Computed values

- Cu growth on Cu(111) by thermal ALD with alternating pulses of Cu(acac)2 and N<sub>2</sub>O, doses: 10 Pa for 2 s then 100 Pa for 10 s, with 5 s purges, acac: acetylacetonate: a mean-field microkinetic model on RPBE//rev-vdW-DF2 (worse than guessing on published processes) (remark: this model missed its lab check; the precursor already loosens a ligand as it lands; the model has no sink for the precursor's carbon, so any that stays limits growth; saturation is unsure, as dense layers rebuild the surface; no growth of Cu; that may be false, as this functional puts deposition too far uphill) net Cu gain per ALD cycle at a substrate temperature of 100 °C 0.00 atoms/nm², net Cu gain per ALD cycle at a substrate temperature of 200 °C 0.00 atoms/nm², net Cu gain per ALD cycle at a substrate temperature of 300 °C 0.00 atoms/nm², net Cu gain per ALD cycle at a substrate temperature of 400 °C 0.00 atoms/nm²
- thermal ALD of CuAl2 on Al-terminated θ-CuAl2(001) from [Cu(Me-amd)]2, then Al(C2H5)3, doses: 10 Pa for 2 s then 100 Pa for 10 s, with 5 s purges, Me-amd: N,N'-dimethylacetamidinate: a mean-field microkinetic model on r2SCAN+rVV10//rev-vdW-DF2 (worse than guessing on published processes) (remark: this model missed its lab check; growth from the precursor alone may be false; the precursor already loosens a ligand as it lands; the model has no sink for the precursor's carbon, so any that stays limits growth; saturation is unsure, as dense layers rebuild the surface; no growth of CuAl2, with solid C favoured; that may be false, as this functional puts deposition too far uphill; not yet steady) net Cu gain per ALD cycle at a substrate temperature of 200 °C 0.00 atoms/nm²